Computed values

Mg substituting for Li in K5LiSb2 [R-3m] (1 in 4) was studied in LDA (remark: doubtful), where its net spin moment of the cell equals 0.000 μB and its largest spin moment on one atom equals 0.000 μB.
Within r2SCAN, the point defect Sn<sub>P</sub> (next to 4 In) in ordered In<sub>0.4</sub>Al<sub>0.6</sub>P [I-4m2] (substituted fraction x = 1/25) is found to have a net spin moment of the cell of 1 μB and a largest spin moment on one atom of 0.164 μB.
Within r2SCAN+D3(BJ)-ATM, the point defect N<sub>O</sub> (3-fold site) in MgSrS<sub>2</sub>O<sub>8</sub> [R-3] (substituted fraction x = 1/24) is found to have a net spin moment of the cell of 1 μB and a largest spin moment on one atom of 0.543 μB.
Within r2SCAN, the point defect V<sub>K</sub> (q = 0) in FeK<sub>2</sub>GeTe<sub>4</sub> [I-42m] (supercell of 32 atoms) is found to have a net spin moment of the cell of 17 μB and a largest spin moment on one atom of 3.578 μB.
The point defect V<sub>Na</sub> (q = 0) (site 4 of 4) in FeNa<sub>4</sub>O<sub>3</sub> [Cc] (supercell of 32 atoms) was studied in optPBE-vdW, where its net spin moment of the cell equals 15 μB and its largest spin moment on one atom equals 3.313 μB.
Within r2SCAN, the point defect V<sub>Hf</sub> (q = 0) in Hf<sub>2</sub>SrBa<sub>2</sub>O<sub>7</sub> [I4/mmm] (supercell of 24 atoms) is found to have a net spin moment of the cell of 4 μB and a largest spin moment on one atom of 0.880 μB.
The point defect Na<sub>Mg</sub> (site 1 of 2) in β-MoMgO<sub>4</sub> [C2/m] (substituted fraction x = 1/8) was studied in r2SCAN+rVV10, where its net spin moment of the cell equals 1 μB and its largest spin moment on one atom equals 0.386 μB.
Within r2SCAN, the point defect P<sub>S</sub> (site 1 of 3) in a sheet of AlInS<sub>3</sub> (substituted fraction x = 1/24) is found to have a net spin moment of the cell of 1 μB and a largest spin moment on one atom of 0.489 μB.